With r2SCAN+rVV10, we obtain for a wurtzite-phase Al0.67Sc0.33N(0001) layer between two platinum (111) contacts held at the same potential (8 cation planes thick, ordered alloy with zigzag chains of the rarer cation, fcc Pt strained to fit the film, abrupt single-domain model, polarized from bottom to top, with one added H atom in the layer of cation plane 7 from the bottom, one per 55 Å², neutral cell, planes counted from the interface that the polarization points away from) (remark: not checked against measurements) a shift of the local bands in cation layer 1 caused by the defect, measured from the Fermi energy of -0.09 eV, a shift of the local bands in cation layer 2 caused by the defect, measured from the Fermi energy of -0.17 eV, a shift of the local bands in cation layer 3 caused by the defect, measured from the Fermi energy of -0.29 eV, a shift of the local bands in cation layer 4 caused by the defect, measured from the Fermi energy of -0.42 eV, a shift of the local bands in cation layer 5 caused by the defect, measured from the Fermi energy of -0.50 eV and a shift of the local bands in cation layer 6 caused by the defect, measured from the Fermi energy of -0.54 eV. With LAK on r2SCAN geometries, we obtain for the metal atom (of those within 4 Å) whose 1s level changes most at an O vacancy (charge +2) in In-Zn-O in the amorphous phase (In:Zn at. ratio 2:1) (remark: such values missed their lab check, which had only other elements; a learned potential made the glass; some sites aren't minima in HSE06; some sites include a lasting rearrangement of the glass) a mean magnitude of the ¹¹⁵In quadrupolar coupling constant C_Q over the 3 sites coordinated by 6 O of 199 MHz.